Simulation summary

When CrMnP2S6 (space group C2) (under biaxial strain of +1.5% in the (001) plane) is calculated with vdW-DF (remark: doubtful), the near-Fermi-level density of states (DOS, window half-width ≈ 0.2 eV) is 0.456 states/eV per atom and the near-E_F spin polarization is 47.94 %.
When ordered Hf0.5Ti0.5Se2 (space group I-4m2) (pressure: 5 GPa) is calculated with r²SCAN, the near-Fermi-level density of states (DOS, window half-width ≈ 0.2 eV) is 0.211 states/eV per atom.